Simulation summary

Calculations on an O atom (bonded to 4 Zn; 3.29 Å from the defect) at an O vacancy holding one H (charge -1; as H on metal; the missing O was bonded to 2 In and 2 Zn; nearest metals Zn at 1.9 Å, In at 2.1 Å, In at 2.3 Å, Zn at 2.7 Å and Zn at 3.2 Å) in amorphous In-Zn-O with In:Zn = 1:2 with r2SCAN meta-GGA (remark: such values missed their lab check; a learned potential made the glass; it may ionize in a larger cell; metals trap two of the electrons, and in HSE06 such forms are almost never as stable as charge +1) yield a C_Q (e²qQ/h) of ¹⁷O of 1.83 MHz and an electric field gradient asymmetry parameter of 0.22. With r2SCAN meta-GGA, we obtain for an O atom (bonded to 4 In; 3.12 Å from the defect) at interstitial H (charge +1; as a hydroxyl; nearest metals In at 2.6 Å, In at 2.6 Å, In at 2.8 Å, Ga at 2.8 Å and Ga at 3.0 Å) in amorphous In-Ga-O with In:Ga = 2:1 (remark: such values missed their lab check; a learned potential made the glass) a C_Q (e²qQ/h) of ¹⁷O of -2.11 MHz and an electric field gradient asymmetry parameter of 0.79.